- trigonal HfS<sub>2</sub>(0001)/thortveitite-type In<sub>2</sub>Si<sub>2</sub>O<sub>7</sub>(010) stack: r2SCAN+rVV10 work of separation 0.483 J/m², minimum distance across the interface d<sub>min</sub> 2.60 Å, interface dipole -0.750 eV
- tetragonal ZnGeP<sub>2</sub>(100)/monoclinic BiO<sub>2</sub>(100) heterointerface: r2SCAN+rVV10 with HSE06 band edges valence band step from the substrate to the film 1.17 eV, conduction band step from the substrate to the film 0.732 eV
- R-3c Cr2O3(01-12) on R-3m B6O(01-12): r2SCAN+rVV10 with HSE06 band edges valence band step from the substrate to the film -1.59 eV, conduction band step from the substrate to the film 0.151 eV
- bilayer with HfS<sub>2</sub> on top of Cu<sub>2</sub>WS<sub>4</sub>: r2SCAN+rVV10 with HSE06 band edges conduction band step from the bottom layer to the top layer -0.981 eV